DFT results

amorphous La$_2$O$_3$ network, reaction La-O + H2 → La-H + H-O of one molecule with one La-O bond, one typical site with d(La–O) = 2.86 Å, CN(attacked La) = 8 O, CN(leaving O) = 4 La, ∠La–O–La = 92°, 93° and 159° to this bond by PBE0-D3(BJ) on r²SCAN+rVV10 geometries (remark: a learned potential made the glass) => calculated zone-centre energy gap of the cell prior to the molecule's arrival 5.41 eV
HF attack on the Hf-O bond of the cluster Hf(OH)$_3$-OZr(OH)$_3$ representing doped or mixed HfO$_2$, aqueous phase, microsolvated by 3 extra waters, 1 mol/L etchant, metal binds the entering ligand first by ωB97M-V/SMD//B3LYP-D4 (remark: this method missed its lab check; includes the metal's uptake of water; the metal may hold too few waters; forms with a further bridge, which can be much lower, were left out) => ΔE$_{elec}$ of the Hf–O bond-breaking transition state TS2 vs. separated reactants -153.8 kJ mol⁻¹